DFT results

Q: What does SevenNet-l3i5 (machine-learned potential) give for Zn4HgMg3Se8 (P3m1)?
A: The formation enthalpy is -0.83 eV/atom.

Q: What does r2SCAN give for V6Hf2SiGe3 (C2) (remark: doubtful: it includes the strain energy of another functional's geometry)?
A: The formation enthalpy is -0.32 eV/atom.